Crystal; Symmetry; Theory; Minimum optical phonon frequency ω_min at the Γ point (imaginary modes negative) [cm⁻¹]
VAu₄; No. 139; HSE06; 46.03